Calculated properties

1. Ag1 Ir1 S2 (P-3m1): HISS V/N 17.5 Å³ per atom
2. Ba2 Mg1 O1 Sr1 (P4/mmm): SevenNet-0 (machine-learned potential) Debye temperature from elastic wave velocities 190.9 K
3. Cu4 Fe3 Ga1 (P4/mmm): PBEsol (remark: without LO-TO splitting) maximum zone-center phonon frequency (no LO-TO splitting) 276 cm⁻¹
4. Ca1 Cr4 Mn1 Se8 (F-43m): PET-OMat-S (machine-learned potential) (remark: without LO-TO splitting) maximum zone-center phonon frequency (no LO-TO splitting) 269 cm⁻¹
5. Cu4 In1 Sn1 (F-43m): r2SCAN (remark: without LO-TO splitting) maximum zone-center phonon frequency (no LO-TO splitting) 279 cm⁻¹
6. ordered Cs0.5K0.5CaSb (P4mm): PBEsol ΔHf -0.82 eV per atom
7. C40 CrSi2 (P6222), +4.5% uniaxial strain along [11-20], other dimensions held: MACE-MPA-0 (machine-learned potential) frequency of the lowest Γ-point optical mode (negative values denote imaginary frequencies) 171.9 cm⁻¹
8. Ba1 Cu1 La1 Se3 (Cmcm), at the lattice parameters of BaYCuSe3: PBEsol frequency of the lowest Γ-point optical mode (negative values denote imaginary frequencies) 40.98 cm⁻¹